DFT results

Q: What does WC give for cubic AlF<sub>3</sub> (-2% equibiaxial strain in (001)) (remark: doubtful)?
A: The hole effective mass m<sub>h</sub>* harmonically averaged over directions is 2.259 m_e.

Q: What does revPBE give for δ′-NbN (remark: doubtful: it includes the strain energy of another functional's geometry)?
A: The ΔE relative to the B1 phase is -156.2 meV per atom.

Task: estimate the PBE result for monoclinic Re<sub>3</sub>SSe<sub>4</sub>Te in Cm, monoclinic (remark: doubtful: it includes the strain energy of another functional's geometry).
Answer: E<sub>form</sub> -0.12 eV atom⁻¹

Q: What does LDA give for monoclinic MnCdS<sub>2</sub> in Cm, monoclinic?
A: The electron effective mass is 0.23 m_e.

Task: estimate the HSE06 result for a freestanding sheet of ordered In<sub>0.5</sub>Ga<sub>0.5</sub>Te.
Answer: calculated E<sub>g</sub> (direct) 1.974 eV

Q: What does LDA give for FePSe3 in R-3 (-1.5% biaxial strain in the (0001) plane) (remark: doubtful)?
A: The density of states within about 0.2 eV of the Fermi energy is 0.510 states/eV per atom.

Q: What does PBEsol give for rhombohedral HgCaBr<sub>3</sub> in R3c, rhombohedral?
A: The density of states within about 0.2 eV of the Fermi energy is 0.471 states/eV per atom.

Q: What does SevenNet-0 (machine-learned potential) give for La2ScAlO6 in P-6m2?
A: The average volume per atom is 14.6 Å³/atom.

Q: What does PBE give for orthorhombic Ti<sub>3</sub>SrBa<sub>2</sub>O<sub>9</sub> in Pmm2, orthorhombic (shear strain of +3% between the [100] and [001] directions) (remark: doubtful: the cells may differ in a second way, such as a distortion that only some of them made, so their differences needn't come from the stated change)?
A: The calculated bandgap is 2.06 eV.

Task: estimate the PBEsol result for monoclinic PdCo<sub>3</sub>Ge<sub>4</sub> in Pm, monoclinic.
Answer: calculated bandgap 0.00 eV

Task: estimate the MACE-MPA-0 (machine-learned potential) result for orthorhombic MoTaN<sub>2</sub> in Imm2, orthorhombic.
Answer: minimum optical phonon frequency ω<sub>min</sub> at the Γ point (imaginary modes negative) 159.3 cm⁻¹

Measurements on GaLiSe2 (Pna21) find a band gap of 3.65 eV (single crystal, 298 K).
Task: estimate the optB86b-vdW result for orthorhombic GaLiSe<sub>2</sub> in Fdd2, orthorhombic.
Answer: calculated bandgap 1.94 eV